Simulation summary

Within r²SCAN+rVV10, the Cu3Au(111)/PbF2(111) interface is found to have an equilibrium interfacial distance d_0 of 1.80 angstrom.